Formula	Symmetry	System	Theory	Remark	Result
the gas-phase dissociative ionization e⁻ + AlBr3(NHMe2) → AlBr2(NHMe2) + Br⁺ + 2 e⁻	-	-	CCSD(T)//ωB97X-D3(BJ)	not checked against measurements	0 K thermochemical threshold energy 16.29 eV
bare TiN(100) versus methylated amorphous SiO2 (a model of SiOCH), with 2.8 Si-CH3 and 1.4 OH per nm²	-	initial uptake of bis(ethylcyclopentadienyl)ruthenium after the inhibitor butylphosphonic acid (100 Pa; a full layer wherever it stays), precursor pressure at the surface 10 Pa	transition-state theory on optB88-vdW//r²SCAN+rVV10 (no better than guessing on published processes)	r2SCAN+rVV10 missed its lab check on sticking probabilities; first steps on ideal surfaces, not a film's selectivity; one patch of a glass that a learned potential made; the slab may have a lower form; this approach missed its lab check on selectivity; uptake on TiN(100) may be too low	orders of magnitude in uptake-rate ratio, TiN(100) over SiOCH, at 150 °C -94.2; orders of magnitude in uptake-rate ratio, TiN(100) over SiOCH, at 250 °C -76.4; orders of magnitude in uptake-rate ratio, TiN(100) over SiOCH, at 350 °C -64.2
gas-phase reaction Te(hmds)2 → Te(hmds) + hmds	-	hmds: bis(trimethylsilyl)amido	a collision-limit estimate on ωB97M-V//PBE0-D3(BJ)	not checked against measurements	log10 of the upper limit to the high-pressure-limit rate constant (s⁻¹) at 200 °C -3.9; log10 of the upper limit to the high-pressure-limit rate constant (s⁻¹) at 300 °C 0.8; log10 of the upper limit to the high-pressure-limit rate constant (s⁻¹) at 400 °C 4.0
gas-phase reaction CF2CCHCCF → CFCCHCCF + F	-	-	CCSD(T)//PBE0-D3(BJ)	not checked against measurements	reaction enthalpy ΔrH at T = 298 K 457.4 kJ/mol
AlN	No. 186	ordered alloy with Y substituting for 1 of 8 Al atoms, wurtzite, charge-neutral Al7YN8 supercell, space group P3m1, (10-10)[-12-10] shear, other stress components relaxed	RPBE	not checked against measurements; earlier instabilities weren't tested	theoretical shear strength at the first true-stress peak 12.4 GPa; engineering shear strain at peak shear stress 24.5 %; relative change in ideal shear strength τ_max vs. the pure host -31.2 %
diamond cubic Si	Fd-3m	Ge on Si's site next to N on Si's site, charge 0, spin 1/2, about C3v symmetry, nucleus: Si with 4 Si at 2.35 to 2.36 Å, 7.8 Å from the atom with the most spin, mean of 3 alike	PBEsol on HSE06 geometries	sensitive to the k-mesh	N↑ − N↓ in the atom's Voronoi cell 0.005 electrons
O-deficient site (V_O) with added F close to the a-HfO2/a-In3GaZn2O8 interface	-	in the amorphous HfO2, 0.1 Å away from interface 1	r²SCAN	one site in one model; a lower structure may be missing; not checked against measurements	energy to release F to an interstitial site 5.7 Å into amorphous HfO2, Fermi level at the VBM of amorphous In3GaZn2O8 0.30 eV; E_bind (> 0 if bound) relative to interstitial F 5.7 Å into amorphous HfO2, EF at mid-gap (a-In3GaZn2O8) 0.30 eV; F binding energy relative to interstitial F 5.7 Å into a-HfO2, positive if bound, EF at the CBM of a-In3GaZn2O8 0.30 eV
gas-phase Co(CO)2(NO)(PH3) fragmentation yielding Co(CO)2(NO) and PH3	-	-	r²SCAN-D4//ωB97X-D3(BJ)	not checked against measurements	ΔE_diss(0 K) 1.58 eV
Be-doped rock-salt MgO (2 Be replacing Mg in 16 formula units)	-	one quasi-random cell, (001) film at -1% biaxial strain, space group P1, pseudocubic axes a ≤ b, single domain at 0 K and fixed strain	GGA-PBEsol	not checked against measurements; r2SCAN+rVV10 misses the rise in permittivity seen in real (Be,Mg)O films	large-signal εr (E ⊥ film plane, ±1 MV/cm) 11.0; induced out-of-plane polarisation at a field of 1 MV/cm 0.88 μC/cm2; out-of-plane Wst at 1 MV/cm 0.44 J/cm³
H + ReCl5 → HCl + ReCl4 (abstraction, gas phase)	-	-	ωB97X-D3(BJ)	-	Hirshfeld charge of Re in the first product 0.44 e; distance between the newly bonded H and Cl atoms in the second product 1.28 Å; BO_Mayer(H–Cl) of the new bond in product 2 0.99
polar orthorhombic ZrO2 (space group Pca2_1) with 12.5% of the cations replaced by V and 6.25% of the anions replaced by N	-	σ = 0, Zr28V4O60N4 SQS (one configuration), monodomain, direction 1 = longest axis, direction 3 = +P defined from the fluorite structure	r²SCAN	not checked against measurements; the polar phase is strongly distorted; a more distorted form of the stress-free polar phase is lower	elastic tensor component C11 258 GPa; elastic tensor component C22 364 GPa; elastic tensor component C33 352 GPa; elastic tensor component C23 135 GPa; elastic tensor component C13 79 GPa; elastic tensor component C12 117 GPa
amorphous In-Ga-Zn oxide (In:Ga:Zn = 3:1:2)	-	O atom (bonded to 2 In and 2 Zn; 2.59 Å from the defect) at interstitial H (charge -1; as a hydroxyl; nearest metals Zn at 2.3 Å, Zn at 2.5 Å, In at 2.8 Å, In at 2.8 Å and Zn at 2.9 Å)	r²SCAN	not checked against measurements; a learned potential made the glass; it may ionize in a larger cell; metals trap two of the electrons, and in HSE06 such forms are almost never as stable as charge +1; without the cell's charged background, about 0.2 eV higher per unit of positive charge; with the core hole its sign may differ	initial-state O 1s binding energy relative to the average for oxygen in the defect-free film 0.19 eV; ΔEB(O 1s, initial state) with respect to the same site in the defect-free cell 0.09 eV